Calculated properties

A vacancy–gallium defect pair (V_N–Ga_Al) in AlN (charge -2, spin 1/2, about Cs symmetry, nucleus: N with 3 Al at 1.85 to 1.86 Å and 1 Ga at 2.06 Å, 4.3 Å from the atom with the most spin, mean of 2 alike) was studied in HSE06 hybrid DFT, where its ¹⁴N isotropic hyperfine coupling constant equals 7.17 MHz, its axial part b of the ¹⁴N hyperfine interaction (A∥ = a_iso + 2b) equals 0.84 MHz, its CQ(¹⁴N) equals 0.72 MHz, its EFG asymmetry (Vxx − Vyy)/Vzz equals 0.12, its atomic spin population (Voronoi partitioning) equals 0.018 electrons and its s-orbital spin population in the atom's PAW sphere equals 0.003 electrons.